Formula; Symmetry; System; Functional; Remark; Result; experimental value
Al₂OS₇W₂; Imm2; -; HSE06; doubtful; calculated band gap 0.26 eV; -
BaCF; C2/m; -; r²SCAN+D3(BJ)-ATM; -; energy of formation -2.18 eV/atom; -
Br₅CdClIrRb; P1; -; PBEsol; -; energy of formation -0.97 eV/atom; -
La₄O; Pm3̄m; -; OFR2; -; volume 27.1 Å³/atom; -
CdZn3S3Se; R3m; -; SOGGA; -; hole mass (harmonic mean over directions) 0.305 m_e; -
Sc2PdCu; P4/mmm; on the lattice of Sc2PdAg; PBEsol; -; "resistivity from phonons at 300 K (along c) 28.36 μΩ cm; electrons' mean free path at 300 K 3.783 nm"; -
AsBInP; P3m1; -; PET-OMAD-S (machine-learned potential); -; bulk modulus 78 GPa; -
OTi₆; P3̄1m; [0001] axis strained uniaxially by +2.4%; r2SCAN; -; "density of states within about 0.2 eV of the Fermi level 0.739 states/eV per atom; energy relative to the unstrained cell 6.858 meV/atom; uniaxial stress, positive in tension 5.729 GPa"; -
TaSiAs; P4/nmm; -; rev-vdW-DF2; -; energy of formation -0.48 eV/atom; -
SrMg2InAl; I4mm; -; MS-B86bl; -; calculated band gap 0.00 eV; -
rock-salt BaTe; Fm-3m; at 1 GPa; B3PW91; -; calculated smallest direct gap 2.930 eV; -
Co2MnNiB2; Fmm2; -; AM05; -; calculated band gap 0.00 eV; -
AlInGa4P2Sb4; Cm; -; PET-OMat-S (machine-learned potential); -; bulk modulus 49 GPa; -
Ba2AlNbO6; Fm-3m; +2.4% uniaxial strain along [111]; PBEsol; -; "lowest optical phonon at the zone centre (negative if imaginary) 123.0 cm⁻¹; mean electronic relative permittivity 4.947; long-wavelength refractive index (mean over directions) 2.224; birefringence (extraordinary less ordinary index) 0.011"; -
AlBGa₂P₄; Amm2; [010] axis strained uniaxially by -4.5%; r²SCAN+D4; -; volume 17.5 Å³/atom; -
3C-SiC; F-43m; -; HLE16; -; calculated smallest direct gap 5.222 eV; smallest direct gap = 6.0 eV (3C, 298 K)
AlAsIn₂P₂; P3m1; (0001) in-plane biaxial strain of +0.5%; HSE06; -; calculated band gap 1.79 eV; -
BiK₂LaSe₄; P2/m; -; evGW0@r²SCAN; -; calculated band gap 2.83 eV; -
BaCs₂H₄; I4/mmm; -; PBEsol; -; volume 28.6 Å³/atom; -
Al₃CuSc₂; P6̄m2; -; MACE-MPA-0 (machine-learned potential); -; energy of formation -0.43 eV/atom; -
CuPt-ordered AlInP₂; -; [0001] axis strained uniaxially by -1%; GFN1-xTB (tight binding); -; volume 23.7 Å³/atom; -
S₇SeTi₂W₂; P3m1; -; HSE06+D3(BJ); -; volume 17.6 Å³/atom; -
Cs₂FI₃V; Immm; [010] axis strained uniaxially by +2%; HSE06; -; "lattice constant a 4.285 Å; lattice constant b 6.292 Å; lattice constant c 19.75 Å; density 4.468 g/cm³; mean distance to the nearest neighbour 2.953 Å; shortest distance from V to its first shell of neighbours 2.142 Å"; -
CoHfNiZr; Amm2; -; PET-OMat-S (machine-learned potential); -; volume 16.2 Å³/atom; -
O₆PbTa₂; P4/mmm; [001] axis strained uniaxially by +0.75%; r²SCAN+rVV10; -; "energy relative to the unstrained cell 0.785 meV/atom; uniaxial stress, positive in tension 2.396 GPa"; -
La2MoWN6; Pm; -; r2SCAN; doubtful: the cell and its end members may not have kept one structure; energy of mixing from LaWN3 and LaMoN3 in the Pmc21 structure 2.567 meV/atom; -
In₈Ni₃Pd; Pm3̄m; -; MS-PBEl; -; volume 20.1 Å³/atom; -
GaPd₃; Pm3̄m; -; PBEsol+SOC; -; "density of states within about 0.2 eV of the Fermi level 0.895 states/eV per atom; mean Fermi velocity 3.140 10⁵ m/s"; -
Ga₃N₇Sc₄; R3̄m; -; PBEsol; doubtful; static permittivity 79.4; -
BTa; Cmcm; [100]–[010] shear strain: +3%; MACE-MPA-0 (machine-learned potential); -; lowest optical phonon at the zone centre (negative if imaginary) 162.4 cm⁻¹; -
CuPt₂W; P4/mmm; (100) in-plane biaxial strain of -0.75%; r²SCAN+SOC; -; volume 14.2 Å³/atom; -
Co₂NbTi; Fm3̄m; -; PBEsol; -; "density of states within about 0.2 eV of the Fermi level 1.164 states/eV per atom; mean Fermi velocity 2.513 10⁵ m/s; spin polarisation near the Fermi level 24.80 %; shear modulus (Hill average) 40.31 GPa; Young's modulus (Hill average) 113.0 GPa; elastic constant C11 223.7 GPa"; -